Calculations on Sc8Zr2ZnHg (space group I4/mmm) with DFT-PBEsol yield a bulk modulus of 68 GPa. With DFT-HSE06, we obtain for rhombohedral ZrRuSi$_2$ (space group R$\bar{3}$m, No. 166) a bulk modulus of 183 GPa. With PET-OMAD-S+D3(BJ) (machine-learned potential), we obtain for Sb4Se4TeS (space group P2/m) a bulk modulus of 50 GPa. With DFT-PBEsol, we obtain for orthorhombic Mg$_2$Pd$_2$Zn (space group Immm, No. 71) a bulk modulus of 93 GPa. Calculations on cubic CaGeF$_6$ (space group Fm$\bar{3}$m, No. 225) with SevenNet-0 (machine-learned potential) yield a bulk modulus of 56 GPa. With DFT-PBEsol, we obtain for orthorhombic Ti$_3$VSi$_4$ (space group Pmmm, No. 47) a bulk modulus of 150 GPa. Calculations on monoclinic Zr$_2$TiSe$_4$Te$_2$ (space group C2/m, No. 12) with rVV10 yield a bulk modulus of 31 GPa. With DFT-PBEsol, we obtain for tetragonal LaNi$_3$Si (space group P4mm, No. 99) a bulk modulus of 130 GPa. Calculations on rhombohedral B1 Ca2 Cu1 (space group R3m, rhombohedral) with DFT-PBEsol yield a bulk modulus of 32 GPa. With DFT-PBEsol, we obtain for inverse Heusler Mn$_2$FeAl (remark: doubtful) a bulk modulus of 175 GPa. With PET-OMAD-S (machine-learned potential), we obtain for orthorhombic Ti$_2$TaMo$_3$ (space group Cmm2, No. 35) a bulk modulus of 179 GPa. Calculations on orthorhombic ScNiC$_2$ (space group Amm2, No. 38) with DFT (LDA) yield a bulk modulus of 201 GPa.